Calculated properties

[r²SCAN] LuYTaVO₈ (I4̄): net spin moment = 0.00 Bohr magnetons per atom
[r2SCAN+rVV10] TlBe₂F₅ (thallium beryllium fluoride) (P31m): net spin moment = 0.00 Bohr magnetons per atom
[r2SCAN+rVV10] dicalcium plumbide (Ca₂Pb) (Pnma): net spin moment = 0.00 Bohr magnetons per atom
[r²SCAN] CaMnO₂ (calcium manganese oxide) (Fd3̄m): net spin moment = 0.00 Bohr magnetons per atom
[r²SCAN] Sc₆Be₁₆Si₇ (scandium beryllium silicide) (P6̄): net spin moment = 0.00 Bohr magnetons per atom
[r2SCAN+rVV10] AgFeCl3 (Cc): net spin moment = 0.00 Bohr magnetons per atom
[GGA-PBEsol] Y₂ZnGe₂ (yttrium zinc germanide) (P4/mbm): net spin moment = 0.00 Bohr magnetons per atom
[GGA-PBE] CuVCl₄ (copper vanadium chloride) (I4̄): net spin moment = 0.33 Bohr magnetons per atom
[r²SCAN] CsFeNiSb₂ (cesium iron nickel antimonide) (Pmma): net spin moment = 0.00 Bohr magnetons per atom
[GGA-PBE] TaNiB (tantalum nickel boride) (Pnma): net spin moment = 0.00 Bohr magnetons per atom
[r2SCAN+rVV10] intermetallic LiRh (P6̄m2) (remark: the magnetic order is undecided): net spin moment = 0.00 Bohr magnetons per atom
[r²SCAN] intermetallic PrAuSn (P6₃mc) (remark: 4f moments left out): net spin moment = 0.00 Bohr magnetons per atom
[GGA-PBE] Eu3Ni4Ga4 (I-43m): net spin moment = 1.88 Bohr magnetons per atom
[HSE] KAuTe (potassium gold telluride) (P6₃/mmc): net spin moment = 0.00 Bohr magnetons per atom
[GGA-PBE] intermetallic Mg₃Pd (Pnma): net spin moment = 0.00 Bohr magnetons per atom
[r²SCAN] K4MgFeSe4 (I222): net spin moment = 0.00 Bohr magnetons per atom
[r²SCAN] Cs₂MgCrH₆ (cesium magnesium chromium hydride) (P3̄m1): net spin moment = 0.00 Bohr magnetons per atom
[r2SCAN+rVV10] Ra₂BaPtPo₂ (P3̄m1): net spin moment = 0.00 Bohr magnetons per atom
[r²SCAN] CsBeCl₃ (cesium beryllium chloride) (Pm3̄m): net spin moment = 0.00 Bohr magnetons per atom
[r²SCAN] Li₂Mn(OH)₆ (P31c) (remark: the magnetic order is undecided): net spin moment = 0.20 Bohr magnetons per atom
[r²SCAN] Na₂Ni₃(PO₄)₂(OH)₂ (C2/m): net spin moment = 0.00 Bohr magnetons per atom
[r²SCAN] intermetallic MnCoCuSn (F4̄3m): net spin moment = 0.00 Bohr magnetons per atom
[r2SCAN+rVV10] Ti₃TaC₃Cl₂ (P3m1): net spin moment = 0.00 Bohr magnetons per atom
[r2SCAN+U] CoMnF₄ (cobalt manganese fluoride) (P2/m): net spin moment = 0.83 Bohr magnetons per atom
[r²SCAN] CdSbO₂F (Pnma): net spin moment = 0.00 Bohr magnetons per atom
[r2SCAN+rVV10] SnSb₂Te₄ (R3m): net spin moment = 0.00 Bohr magnetons per atom
[r²SCAN] intermetallic Ti₂V₇Fe (P4/mmm): net spin moment = 0.00 Bohr magnetons per atom
[r²SCAN] YCo₃ZnB (yttrium cobalt zinc boride) (P6/mmm) (remark: the magnetic order is undecided): net spin moment = 0.36 Bohr magnetons per atom
[r²SCAN] TiTa₃B₂N₂ (Amm2): net spin moment = 0.00 Bohr magnetons per atom
[HSE] yttrium disulfide (YS₂) (P2₁/c): net spin moment = 0.00 Bohr magnetons per atom
[r²SCAN] NaPt4As2 (Cmmm): net spin moment = 0.00 Bohr magnetons per atom
[GGA-PBE] LuFe₃B₂ (lutetium iron boride) (P6/mmm): net spin moment = 0.58 Bohr magnetons per atom